Crystal & System & Theory & Remark & Result \\
\hline
amorphous Ga-Zn mixed oxide with a molar Ga-to-Zn ratio of 1:5 & O atom (bonded to 4 Zn at 1.92 to 2.11 Å), pristine structure from quench run 1 & DFT-r2SCAN & such values missed their lab check; a learned potential made the glass & ¹⁷O quadrupole coupling C_Q (eQV_zz/h) 2.99 MHz; EFG asymmetry parameter η 0.51 \\
a-InGaZnO4 model prepared by cooling at 3 K/ps & O atom (of a hydroxyl; neighbours Zn at 2.07 Å (which has 4 O), In at 2.22 Å (6 O), In at 2.29 Å (6 O); H at 0.975 Å; 0.97 Å from the defect) at interstitial H (charge -1; as a hydroxyl; nearest metals Zn at 2.3 Å, Zn at 2.5 Å, In at 2.6 Å, In at 2.6 Å and Ga at 3.0 Å) & HSE06 on r2SCAN geometries & such values missed their lab check; a learned potential made the glass; it may ionize in a larger cell; metals trap two of the electrons, and in HSE06 such forms are almost never as stable as charge +1 & ¹⁷O quadrupole coupling C_Q (eQV_zz/h) -5.48 MHz; EFG asymmetry parameter η 0.36 \\
amorphous 1:1:4 indium-gallium-zinc oxide & O atom (bonded to 1 Ga and 2 Zn; 3.79 Å from the defect) at interstitial H (charge -1; as a hydroxyl; nearest metals Zn at 2.4 Å, Zn at 2.5 Å, Ga at 2.5 Å, Ga at 2.8 Å and In at 3.2 Å) & HSE06 on r2SCAN geometries & such values missed their lab check; a learned potential made the glass; it may ionize in a larger cell; metals trap two of the electrons, and in HSE06 such forms are almost never as stable as charge +1; includes a lasting rearrangement of the glass & ¹⁷O quadrupole coupling C_Q (eQV_zz/h) -4.19 MHz \\
amorphous In-Ga oxide (In:Ga = 1:1) & O atom (bonded to 3 In and 1 Ga; 3.44 Å from the defect) at interstitial H (charge -1; as a hydroxyl; nearest metals In at 2.4 Å, In at 2.5 Å, Ga at 2.8 Å, In at 2.9 Å and In at 3.0 Å) & HSE06 on r2SCAN geometries & such values missed their lab check; a learned potential made the glass; it may ionize in a larger cell; metals trap two of the electrons, and in HSE06 such forms are almost never as stable as charge +1; includes a lasting rearrangement of the glass & ¹⁷O quadrupole coupling C_Q (eQV_zz/h) 2.33 MHz \\
amorphous In-Zn mixed oxide with a molar In-to-Zn ratio of 1:1 & O atom (bonded to 1 In and 2 Zn; 3.18 Å from the defect) at an O vacancy (charge +2; the missing O was bonded to 1 In and 3 Zn; nearest metals Zn at 1.9 Å, In at 2.1 Å, Zn at 2.2 Å, Zn at 3.1 Å and Zn at 3.2 Å) & HSE06 on r2SCAN geometries & such values missed their lab check; a learned potential made the glass & ¹⁷O quadrupole coupling C_Q (eQV_zz/h) 5.03 MHz \\
amorphous 1:3:6 indium-gallium-zinc oxide & O atom (bonded to 1 In, 2 Ga and 1 Zn; 2.99 Å from the defect) at an O vacancy holding one H (charge -1; as H on metal; the missing O was bonded to 1 Ga and 2 Zn; nearest metals Ga at 1.5 Å, Zn at 1.7 Å, Zn at 1.8 Å, Zn at 2.7 Å and Ga at 3.3 Å) & DFT-r2SCAN & such values missed their lab check; a learned potential made the glass; metals trap two of the electrons, and in HSE06 such forms are almost never as stable as charge +1 & ¹⁷O quadrupole coupling C_Q (eQV_zz/h) 3.71 MHz; EFG asymmetry parameter η 0.66 \\
a-In2O3 & O atom (bonded to 4 In; 3.63 Å from the defect) at an O vacancy (charge +2; the missing O was bonded to 4 In; nearest metals In at 2.1 Å, In at 2.2 Å, In at 2.3 Å, In at 2.7 Å and In at 3.5 Å) & DFT-r2SCAN & such values missed their lab check; a learned potential made the glass; the structure isn't a minimum in HSE06; includes a lasting rearrangement of the glass & ¹⁷O quadrupole coupling C_Q (eQV_zz/h) 2.98 MHz; EFG asymmetry parameter η 0.27 \\
amorphous 3:1:1 indium-gallium-zinc oxide & O atom (bonded to 3 In; to 4 In without the defect; 3.22 Å from the defect) at interstitial H (charge -1; as H on metal; nearest metals In at 1.8 Å, Ga at 1.9 Å, In at 2.8 Å, In at 3.0 Å and In at 3.2 Å) & DFT-r2SCAN & such values missed their lab check; a learned potential made the glass; usually not the lowest form at this charge & ¹⁷O quadrupole coupling C_Q (eQV_zz/h) 2.85 MHz; EFG asymmetry parameter η 0.35 \\
amorphous In-Ga-Zn oxide (In:Ga:Zn = 4:1:1) & O atom (bonded to 3 In and 1 Ga; 3.88 Å from the defect) at an O vacancy holding one H (charge -1; as H on metal; the missing O was bonded to 3 In and 1 Ga; nearest metals In at 1.6 Å, In at 1.7 Å, In at 2.5 Å, In at 3.3 Å and In at 3.4 Å) & HSE06 on r2SCAN geometries & such values missed their lab check; a learned potential made the glass; it may ionize in a larger cell; metals trap two of the electrons, and in HSE06 such forms are almost never as stable as charge +1 & ¹⁷O quadrupole coupling C_Q (eQV_zz/h) 4.61 MHz \\
amorphous Ga-Zn mixed oxide with a molar Ga-to-Zn ratio of 5:1 & O atom (bonded to 2 Ga and 1 Zn; to 2 Ga and 2 Zn without the defect; 2.52 Å from the defect) at interstitial H (charge +1; as a hydroxyl; nearest metals Ga at 2.5 Å, Ga at 2.5 Å, Zn at 2.5 Å, Zn at 2.5 Å and Ga at 2.6 Å) & HSE06 on r2SCAN geometries & such values missed their lab check; a learned potential made the glass; includes a lasting rearrangement of the glass & ¹⁷O quadrupole coupling C_Q (eQV_zz/h) 5.46 MHz \\
amorphous Ga-Zn oxide (Ga:Zn = 2:1) & O atom (bonded to 2 Ga and 1 Zn at 1.81 to 1.99 Å) (the 3rd highest in coupling of 3 such), defect-free, quenched sample 1 & HSE06 on r2SCAN geometries & such values missed their lab check; a learned potential made the glass & ¹⁷O quadrupole coupling C_Q (eQV_zz/h) 5.53 MHz \\
amorphous In-Ga mixed oxide with a molar In-to-Ga ratio of 3:1 & O atom (bonded to 2 In and 1 Ga; 2.41 Å from the defect) at interstitial H (charge -1; as a hydroxyl; nearest metals In at 2.6 Å, In at 2.7 Å, In at 2.8 Å, In at 2.9 Å and In at 3.1 Å) & LAK on r2SCAN geometries & such values missed their lab check; a learned potential made the glass; it may ionize in a larger cell; metals trap two of the electrons, and in HSE06 such forms are almost never as stable as charge +1 & ¹⁷O quadrupole coupling C_Q (eQV_zz/h) 4.81 MHz \\
a-Ga2O3 & O atom (bonded to 3 Ga at 1.80 to 2.14 Å) (the higher in coupling of 2 such), pristine structure from quench run 4 & LAK on r2SCAN geometries & such values missed their lab check; a learned potential made the glass & ¹⁷O quadrupole coupling C_Q (eQV_zz/h) 4.98 MHz \\
amorphous 2:1:1 indium-gallium-zinc oxide & O atom (neighbours Ga at 1.86 Å (which has 4 O), Ga at 1.92 Å (4 O), In at 2.12 Å (6 O), In at 2.62 Å (6 O); 2.42 Å from the defect) at interstitial H (charge -1; as H on metal; nearest metals Ga at 1.9 Å, In at 2.0 Å, Zn at 2.5 Å, In at 3.0 Å and In at 3.1 Å) & HSE06 on r2SCAN geometries & such values missed their lab check; a learned potential made the glass; usually not the lowest form at this charge; the sign means little, as η is near 1 & ¹⁷O quadrupole coupling C_Q (eQV_zz/h) -2.37 MHz; EFG asymmetry parameter η 0.95 \\
amorphous 3:1:2 indium-gallium-zinc oxide & O atom (bonded to 3 In and 1 Ga; 3.62 Å from the defect) at an O vacancy holding one H (charge +1; as H on metal; the missing O was bonded to 3 In; nearest metals In at 2.0 Å, In at 2.3 Å, In at 2.5 Å, Zn at 3.6 Å and In at 3.7 Å) & DFT-r2SCAN & such values missed their lab check; a learned potential made the glass & ¹⁷O quadrupole coupling C_Q (eQV_zz/h) 2.98 MHz; EFG asymmetry parameter η 0.49 \\
amorphous In-Ga-Zn oxide (In:Ga:Zn = 4:2:3) & O atom (bonded to 1 Ga and 2 Zn; 2.65 Å from the defect) at interstitial H (charge +1; as a hydroxyl; nearest metals Zn at 2.4 Å, Zn at 2.5 Å, Ga at 2.6 Å, In at 2.7 Å and In at 2.8 Å) & DFT-r2SCAN & such values missed their lab check; a learned potential made the glass & ¹⁷O quadrupole coupling C_Q (eQV_zz/h) 4.33 MHz; EFG asymmetry parameter η 0.86 \\
amorphous 1:2:1 indium-gallium-zinc oxide & O atom (bonded to 2 Ga and 1 Zn; 2.84 Å from the defect) at an O vacancy holding two H (charge +2; as one H on metal and a hydroxyl; the missing O was bonded to 1 In, 2 Ga and 1 Zn; nearest metals Zn at 1.8 Å, In at 2.0 Å, Ga at 2.4 Å, Ga at 2.8 Å and Ga at 3.2 Å) & DFT-r2SCAN & such values missed their lab check; a learned potential made the glass; includes a lasting rearrangement of the glass & ¹⁷O quadrupole coupling C_Q (eQV_zz/h) 5.74 MHz; EFG asymmetry parameter η 0.25 \\
amorphous Ga-Zn oxide (Ga:Zn = 1:2) & O atom (bonded to 1 Ga and 2 Zn; 1.58 Å from the defect) at interstitial H (charge -1; as a hydroxyl; nearest metals Zn at 2.4 Å, Ga at 2.4 Å, Zn at 2.4 Å, Zn at 2.7 Å and Zn at 2.7 Å) & DFT-r2SCAN & such values missed their lab check; a learned potential made the glass; metals trap two of the electrons, and in HSE06 such forms are almost never as stable as charge +1 & ¹⁷O quadrupole coupling C_Q (eQV_zz/h) 3.57 MHz; EFG asymmetry parameter η 0.82 \\
amorphous In-Ga-Zn oxide (In:Ga:Zn = 2:2:1) & O atom (bonded to 2 In and 1 Ga at 1.87 to 2.16 Å), defect-free, quenched sample 1 & LAK on r2SCAN geometries & such values missed their lab check; a learned potential made the glass & ¹⁷O quadrupole coupling C_Q (eQV_zz/h) 4.72 MHz \\
amorphous In-Zn mixed oxide with a molar In-to-Zn ratio of 2:1 & O atom (bonded to 3 In and 1 Zn; 3.20 Å from the defect) at an O vacancy holding one H (charge -1; as H on metal; the missing O was bonded to 3 In; nearest metals In at 1.5 Å, In at 2.1 Å, In at 2.4 Å, Zn at 2.4 Å and In at 3.6 Å) & HSE06 on r2SCAN geometries & such values missed their lab check; a learned potential made the glass; it may ionize in a larger cell; metals trap two of the electrons, and in HSE06 such forms are almost never as stable as charge +1; includes a lasting rearrangement of the glass & ¹⁷O quadrupole coupling C_Q (eQV_zz/h) -3.56 MHz \\
amorphous 1:3:2 indium-gallium-zinc oxide & O atom (bonded to 2 Ga and 1 Zn; 3.31 Å from the defect) at interstitial H (charge +1; as a hydroxyl; nearest metals Zn at 2.4 Å, Zn at 2.5 Å, In at 2.6 Å, Ga at 2.6 Å and In at 2.7 Å) & DFT-r2SCAN & such values missed their lab check; a learned potential made the glass & ¹⁷O quadrupole coupling C_Q (eQV_zz/h) 5.82 MHz; EFG asymmetry parameter η 0.32 \\
amorphous In-Ga-Zn oxide (In:Ga:Zn = 1:1:2) & O atom (bonded to 1 In and 3 Zn; 3.44 Å from the defect) at an O vacancy (charge +2; the missing O was bonded to 1 In, 1 Ga and 2 Zn; nearest metals Zn at 2.4 Å, Zn at 2.4 Å, Ga at 2.6 Å, Zn at 3.3 Å and Ga at 3.4 Å) & DFT-r2SCAN & such values missed their lab check; a learned potential made the glass; includes a lasting rearrangement of the glass & ¹⁷O quadrupole coupling C_Q (eQV_zz/h) -2.86 MHz; EFG asymmetry parameter η 0.81 \\
amorphous In-Zn mixed oxide with a molar In-to-Zn ratio of 1:2 & O atom (bonded to 3 In and 1 Zn; 3.27 Å from the defect) at an O vacancy (charge +2; the missing O was bonded to 4 In; nearest metals In at 2.1 Å, In at 2.2 Å, In at 2.4 Å, In at 2.8 Å and Zn at 3.0 Å) & HSE06 on r2SCAN geometries & such values missed their lab check; a learned potential made the glass; includes a lasting rearrangement of the glass & ¹⁷O quadrupole coupling C_Q (eQV_zz/h) 2.78 MHz \\
amorphous In-Ga mixed oxide with a molar In-to-Ga ratio of 2:1 & O atom (bonded to 2 In and 1 Ga at 1.86 to 2.12 Å) (the lower in coupling of 2 such), pristine structure from quench run 2 & LAK on r2SCAN geometries & such values missed their lab check; a learned potential made the glass & ¹⁷O quadrupole coupling C_Q (eQV_zz/h) 2.80 MHz \\
amorphous 5:1:6 indium-gallium-zinc oxide & O atom (bonded to 2 In and 1 Ga; 3.59 Å from the defect) at an O vacancy (charge 0; the missing O was bonded to 4 In; nearest metals In at 1.5 Å, In at 2.1 Å, In at 2.2 Å, In at 2.6 Å and Zn at 3.7 Å) & DFT-r2SCAN & such values missed their lab check; a learned potential made the glass & ¹⁷O quadrupole coupling C_Q (eQV_zz/h) 3.37 MHz; EFG asymmetry parameter η 0.33 \\
amorphous 5:1:3 indium-gallium-zinc oxide & O atom (bonded to 2 In and 1 Zn at 1.99 to 2.09 Å), pristine structure from quench run 1 & HSE06 on r2SCAN geometries & such values missed their lab check; a learned potential made the glass & ¹⁷O quadrupole coupling C_Q (eQV_zz/h) 4.47 MHz \\
amorphous Ga-Zn mixed oxide with a molar Ga-to-Zn ratio of 1:1 & O atom (bonded to 2 Ga and 1 Zn at 1.84 to 2.12 Å), pristine structure from quench run 2 & LAK on r2SCAN geometries & such values missed their lab check; a learned potential made the glass & ¹⁷O quadrupole coupling C_Q (eQV_zz/h) 5.44 MHz \\
amorphous 2:3:1 indium-gallium-zinc oxide & O atom (bonded to 2 In and 1 Ga at 1.87 to 2.09 Å), pristine structure from quench run 1 & DFT-r2SCAN & such values missed their lab check; a learned potential made the glass & ¹⁷O quadrupole coupling C_Q (eQV_zz/h) 5.68 MHz; EFG asymmetry parameter η 0.38 \\
amorphous In-Zn mixed oxide with a molar In-to-Zn ratio of 1:5 & O atom (bonded to 1 In and 3 Zn; 2.48 Å from the defect) at interstitial H (charge -1; as H on metal; nearest metals Zn at 1.7 Å, Zn at 1.9 Å, Zn at 2.3 Å, Zn at 2.6 Å and Zn at 3.1 Å) & LAK on r2SCAN geometries & such values missed their lab check; a learned potential made the glass; usually not the lowest form at this charge & ¹⁷O quadrupole coupling C_Q (eQV_zz/h) 2.53 MHz \\
amorphous In-Zn mixed oxide with a molar In-to-Zn ratio of 1:3 & O atom (bonded to 1 In and 3 Zn; 3.65 Å from the defect) at interstitial H (charge -1; as a hydroxyl; nearest metals Zn at 2.3 Å, Zn at 2.3 Å, Zn at 2.4 Å, Zn at 2.5 Å and Zn at 2.7 Å) & DFT-r2SCAN & such values missed their lab check; a learned potential made the glass; it may ionize in a larger cell; metals trap two of the electrons, and in HSE06 such forms are almost never as stable as charge +1; includes a lasting rearrangement of the glass; the sign means little, as η is near 1 & ¹⁷O quadrupole coupling C_Q (eQV_zz/h) -1.63 MHz; EFG asymmetry parameter η 0.96 \\
amorphous In-Zn oxide (In:Zn = 5:1) & O atom (bonded to 4 In; 2.86 Å from the defect) at an O vacancy (charge +2; the missing O was bonded to 3 In; nearest metals In at 2.0 Å, In at 2.3 Å, In at 2.7 Å, In at 3.2 Å and In at 3.3 Å) & LAK on r2SCAN geometries & such values missed their lab check; a learned potential made the glass & ¹⁷O quadrupole coupling C_Q (eQV_zz/h) -1.48 MHz \\